compound & symmetry & case & method & result & lab value \\
\hline
Co-Fe compound CoFe & Cmmm, #65 & - & DFT-LDA & D(E) averaged from about 0.2 eV below to about 0.2 eV above E_F 0.862 states/eV per atom; average Fermi velocity 3.679 10⁵ m/s; electron spin polarization in an energy window around E_F -65.23 %; maximum atom-resolved spin moment 2.703 μB & CoFe (Pm-3m): ordered moment = 2.9 μB (for Fe, ordered alloy, neutron diffraction and magnetometer) \\
Au-In compound AuIn₂ & - & (110) surface slab, roughly 9 angstroms thick & WC & D(E) averaged from about 0.2 eV below to about 0.2 eV above E_F 0.377 states/eV per atom & - \\
epsilon-dititanium nitride & P4₂/mnm, #136 & - & optB86b-vdW & D(E) averaged from about 0.2 eV below to about 0.2 eV above E_F 0.496 states/eV per atom & - \\
Ni₂PClBr₂ & Pmm2, #25 & two-dimensional structure, layer count 1 & DFT-LDA & D(E) averaged from about 0.2 eV below to about 0.2 eV above E_F 0.437 states/eV per atom; electron spin polarization in an energy window around E_F -7.78 %; maximum atom-resolved spin moment 0.716 μB & - \\
Sc-Ag compound ScAg & - & (110) surface slab, around 7 angstroms thick, outermost scandium swapped out for lutetium & r2SCAN meta-GGA & D(E) averaged from about 0.2 eV below to about 0.2 eV above E_F 0.834 states/eV per atom & - \\
W2Mo3 & C2/m & (100) surface, 7.0 Å film & GGA-PBE & D(E) averaged from about 0.2 eV below to about 0.2 eV above E_F 0.860 states/eV per atom & - \\
3R-tantalum(IV) sulfide & - & two-dimensional structure, 2 ML & GGA-PBE & D(E) averaged from about 0.2 eV below to about 0.2 eV above E_F 0.727 states/eV per atom & - \\
PdNiGe & Amm2 & (010) surface, 5.5 Å film & GGA-PBE & D(E) averaged from about 0.2 eV below to about 0.2 eV above E_F 0.457 states/eV per atom & - \\
cobalt nickel silicide CoNiSi₂ & Pmm2, #25 & (110) slab, d_slab = 4.3 Å & DFT-LDA & D(E) averaged from about 0.2 eV below to about 0.2 eV above E_F 0.789 states/eV per atom; maximum atom-resolved spin moment 0.000 μB & - \\
strontium hafnium ruthenium silicide SrHfRu₄Si₄ & C2/m, #12 & (010) slab, d_slab = 8.3 Å & GGA-PBEsol & D(E) averaged from about 0.2 eV below to about 0.2 eV above E_F 0.730 states/eV per atom & - \\
hexagonal close-packed lanthanum & - & (101̄0) slab, d_slab = 12.7 Å & revPBE+D3(BJ) & D(E) averaged from about 0.2 eV below to about 0.2 eV above E_F 1.695 states/eV per atom & - \\
γ-CuTi-type ZrAg & - & (110) slab, d_slab = 9.7 Å & DFT-LDA & D(E) averaged from about 0.2 eV below to about 0.2 eV above E_F 0.814 states/eV per atom & - \\